Simulation summary

Task: estimate the r2SCAN+rVV10 result for a free-standing (110) film of 7 cation layers cut from tetragonal (P42/nmc) ZrO2 (indexed on a 3.6 × 3.6 × 5.2 Å cell, bare) (remark: not checked against measurements; it may have no barrier to the lower form; only metastable).
Answer: energy relative to the most stable structure found for this film 121 meV per cation

Task: estimate the r2SCAN+rVV10 result for a freestanding (110)-oriented tetragonal Hf0.5Zr0.5O2 (P42/nmc) thin film with a thickness of 6 cation layers (uncapped, strained -1.5% along both in-plane axes, Hf and Zr each occupying every other cation plane, face indexed on a 3.6 × 3.6 × 5.2 Å lattice) (remark: not checked against measurements; it may have no barrier to the lower form; only metastable).
Answer: energy relative to the most stable structure found for this film 148 meV per cation